DFT results

Cs1 K1 Te1 (R-3m)
functional: DFT (LDA)
formation enthalpy: -1.05 eV/atom

Al2 Ga3 N1 P4 (R3m)
functional: MACE-MPA-0 (machine-learned potential)
formation enthalpy: -0.40 eV/atom

Ge1 In4 S3 (I4/mmm)
functional: PET-MAD-S 1.6 (machine-learned potential)
formation enthalpy: -0.46 eV/atom

Fe2 Mo1 Ni1 Ta2 (C2/m)
functional: PET-OMat-S (machine-learned potential)
formation enthalpy: -0.13 eV/atom

As4 Hg2 Si1 Sn1 (I-4)
functional: DFT (PBEsol)
formation enthalpy: 0.00 eV/atom

Ba3 Ga2 O6 (I4/mmm)
functional: MS1
formation enthalpy: -2.42 eV/atom

Al3 As8 Ga4 In1 (R3m)
functional: DFT (r2SCAN)
formation enthalpy: -0.50 eV/atom

Ga1 Ge1 K1 (P63/mmc)
functional: DFT (r2SCAN)
formation enthalpy: -0.29 eV/atom

Cs1 K1 Li1 Sb1 (R3m)
functional: SCAN+rVV10
formation enthalpy: -0.50 eV/atom

Au1 Ir2 Ti1 (P4/mmm)
functional: WC
formation enthalpy: -0.45 eV/atom

Ge3C5 (P1)
functional: DFT (PBEsol)
formation enthalpy: 0.77 eV/atom

Ba2 Br1 N2 (C2/c)
functional: N12
remark: doubtful: it includes the strain energy of another functional's geometry
formation enthalpy: -1.03 eV/atom

MgAg2SnS4 (I-42m)
functional: DFT (PBEsol)
formation enthalpy: -0.55 eV/atom

Ca1 Se6 Sr1 (P-4)
functional: PET-OMat-S (machine-learned potential)
formation enthalpy: -0.90 eV/atom

Mo2 Ta3 (R-3m)
functional: hybrid DFT (HSE06)
formation enthalpy: -0.20 eV/atom

Ga1 Ir2 Ti1 (I4/mmm)
functional: WC
remark: doubtful: it includes the strain energy of another functional's geometry
formation enthalpy: -0.79 eV/atom

K2 O2 Pd1 (Cmc21)
functional: DFT (LDA)
remark: doubtful: it includes the strain energy of another functional's geometry
formation enthalpy: -1.32 eV/atom

KNbTe2 (P63/mmc)
functional: DFT (PBEsol)
formation enthalpy: -0.67 eV/atom

K2HfRuO6 (Fm-3m)
functional: DFT (PBEsol)
remark: doubtful
formation enthalpy: -2.06 eV/atom

In2 S1 Te1 (Pmn21)
functional: PET-OMAD-S (machine-learned potential)
formation enthalpy: -0.36 eV/atom

As2 Na3 Rb3 (R-3m)
functional: DFT (PBEsol)
formation enthalpy: -0.29 eV/atom

Br1 F1 Rb1 (I4/mmm)
functional: DFT (r2SCAN)
formation enthalpy: -2.02 eV/atom

As1 Ru1 Te1 (P21/c)
functional: r²SCAN+D3(BJ)+SOC
formation enthalpy: -0.50 eV/atom

W3Zn2CdGa6 (Fmmm)
functional: r²SCAN+SOC
remark: doubtful: it includes the strain energy of another functional's geometry
formation enthalpy: 0.16 eV/atom